| Crystal | Method | d(Al–H) at the transition state for the bond being cleaved [angstrom] | Rigid-slab imaginary frequency at the first-order saddle point, given as a positive number [cm-1] | net adsorbate charge at the transition state from Bader analysis [e] | Zero-point vibrational energy correction to the forward reaction barrier [eV] |
|---|---|---|---|---|---|
| reaction AlH(Cp)* → Al(Cp)* + H* on Al-terminated θ-CuAl2(001) | rev-vdW-DF2 | 2.88 | 31 | -0.50 | -0.02 |